Computed values

PBEsol gives Na₂LiNiH₆ [Fm3̄m, cubic] a N(E) within ~0.2 eV of E_F of 0.251 states/eV per atom, a Hill shear modulus of 30.65 GPa, a Hill Young's modulus E_H of 73.30 GPa, a C11 of 82.36 GPa, a C12 of 19.03 GPa and a C44 of 30.00 GPa.
r²SCAN predicts that La₂RhPt₃Ge₄ [P4̄m2, tetragonal] (remark: doubtful) has a N(E) within ~0.2 eV of E_F of 0.551 states/eV per atom.
PBEsol predicts that Ni₅Ir [P4/mmm, tetragonal] has a N(E) within ~0.2 eV of E_F of 1.696 states/eV per atom, a spin polarization ratio near the Fermi energy of -48.86 % and a largest local magnetic moment (spin contribution) of 0.628 μ_B.
mTASK gives TiTaNiCu₂ [P4/nmm, tetragonal] (biaxially strained by -1.2% in the (110) plane) a N(E) within ~0.2 eV of E_F of 0.431 states/eV per atom.
mTASK predicts that ScCr4C4 [I4/m] (at 6 GPa) has a N(E) within ~0.2 eV of E_F of 0.666 states/eV per atom.
LDA gives W₃Pd₂ [I4/mmm, tetragonal] (in the unit cell of Nb₃Pd₂) a N(E) within ~0.2 eV of E_F of 0.812 states/eV per atom.
r²SCAN gives Ti₃V₂N₄ [C2/m, monoclinic] (under 12 GPa pressure) a N(E) within ~0.2 eV of E_F of 0.253 states/eV per atom.
r²SCAN gives La₆FeCoSn₂ [I4mm, tetragonal] (under uniaxial strain of -1% in the [100] direction) a N(E) within ~0.2 eV of E_F of 0.592 states/eV per atom.
vdW-DF-cx predicts that Fe₂AuCo₂NiGa₂ [P4̄m2, tetragonal] has a N(E) within ~0.2 eV of E_F of 0.771 states/eV per atom, a spin polarization ratio near the Fermi energy of -46.23 % and a largest local magnetic moment (spin contribution) of 2.698 μ_B.
PBEsol gives InBiS₂ [C2/m, monoclinic] (under 6 GPa pressure) a N(E) within ~0.2 eV of E_F of 0.125 states/eV per atom.
SCAN predicts that CsRb₃Pb₂Sb₄ [Amm2, orthorhombic] (remark: doubtful) has a N(E) within ~0.2 eV of E_F of 0.842 states/eV per atom.
HSE06 predicts that Lu [P63/mmc] (+0.75% uniaxial strain along [11-20]) has a N(E) within ~0.2 eV of E_F of 1.551 states/eV per atom, a mean Fermi speed of 3.167 10⁵ m/s, an E_strain of 0.301 meV atom⁻¹ and a uniaxial stress (tension positive) of 0.449 GPa.